First-principles data

r2SCAN+rVV10 gives tetragonal ZnP2 (001) covered by CsCl-type ThTe (110) (remark: this method failed a lab check: work of separation) a work of separation W_sep of 1.08 J/m^2.
r2SCAN+rVV10 gives cubic Rb2SnCl6 (111) covered by rhombohedral Ca2PI (0001) a work of separation W_sep of 0.118 J/m^2, a shortest interatomic distance across the interface of 3.57 Å and an interface dipole potential of 0.0442 eV.
r2SCAN+rVV10 gives tetragonal SnO2 (100) covered by tetragonal Ca4Sb2O (001), coincidence cell 3 a work of separation W_sep of 0.995 J/m^2, a shortest interatomic distance across the interface of 2.26 Å and an interface dipole potential of -1.45 eV.
r2SCAN+rVV10 predicts that orthorhombic Ca3VN3 (010) covered by trigonal SnS2 (0001) has a work of separation W_sep of 0.922 J/m^2, a shortest interatomic distance across the interface of 2.87 Å and an interface dipole potential of 3.14 eV.
r2SCAN+rVV10 predicts that tetragonal InBi (001) covered by face-centered cubic Ag (111) has a work of separation W_sep of 0.941 J/m^2, a shortest interatomic distance across the interface of 2.88 Å and a work function of Ag minus that of InBi of 0.0634 eV.
r2SCAN+rVV10 gives rhombohedral SrCN2 (11-20) covered by trigonal La2O3 (0001) a work of separation W_sep of 0.751 J/m^2, a shortest interatomic distance across the interface of 2.41 Å and an interface dipole potential of 1.42 eV.
r2SCAN+rVV10 gives rhombohedral RbDyS2 (10-14) covered by cubic TiN (100) (remark: this method failed a lab check: work of separation) a work of separation W_sep of 0.733 J/m^2.
r2SCAN+rVV10 gives Pbam PbZrO3(001) on P63/mmc YCuO2(11-20) a work of separation W_sep of 1.85 J/m^2, a shortest interatomic distance across the interface of 2.24 Å and an interface dipole potential of 0.0766 eV.
r2SCAN+rVV10 gives cubic GaAs (111)B covered by rhombohedral RbSmS2 (0001) a work of separation W_sep of 0.623 J/m^2, a shortest interatomic distance across the interface of 2.22 Å and an interface dipole potential of -5.08 eV.
r2SCAN+rVV10 predicts that R-3m Ba3As2O8(0001) on P4/nmm BaZrN2(001) has a work of separation W_sep of 0.634 J/m^2, a shortest interatomic distance across the interface of 2.82 Å and an interface dipole potential of -0.336 eV.
r2SCAN+rVV10 gives trigonal ZrSe2 (0001) covered by tetragonal AlInP2 (112) [zincblende (110)] a work of separation W_sep of 0.249 J/m^2, a shortest interatomic distance across the interface of 3.24 Å and an interface dipole potential of -0.0695 eV.
r2SCAN+rVV10 predicts that hexagonal Si3N4 (10-10) covered by chalcopyrite-type CuPN2 (100) has a work of separation W_sep of 2.65 J/m^2, a shortest interatomic distance across the interface of 1.64 Å and an interface dipole potential of -0.0541 eV.
r2SCAN+rVV10 predicts that cubic LaN (100) covered by hexagonal Si3N4 (10-10) has a work of separation W_sep of 3.02 J/m^2, a shortest interatomic distance across the interface of 1.71 Å and an interface dipole potential of 2.87 eV.
r2SCAN+rVV10 predicts that orthorhombic InVO4 (010) covered by cubic Si (111) has a work of separation W_sep of 2.46 J/m^2, a shortest interatomic distance across the interface of 1.69 Å and an interface dipole potential of -2.35 eV.
r2SCAN+rVV10 predicts that tetragonal CdAs2 (100) covered by rhombohedral AlF3 (0001) has a work of separation W_sep of 0.674 J/m^2, a shortest interatomic distance across the interface of 2.21 Å and an interface dipole potential of 3.00 eV.
r2SCAN+rVV10 gives cubic ZrO2 (111) covered by cubic CoSi2 (111), coincidence cell 2 (remark: this method failed a lab check: work of separation) a work of separation W_sep of 1.19 J/m^2.